DFT results

crystal  space group  theory  cell volume per atom [A^3/atom]
Ca3PbSe4 (calcium lead selenide)  Pmmm  GGA-PBEsol  26.3